Mg₂GaPN₄ (space group #31), point defect Cu(Mg), 25% Cu-doped
functional: optPBE-vdW
total spin moment per cell: 0.998 μB
highest spin moment of any atom: 0.426 μB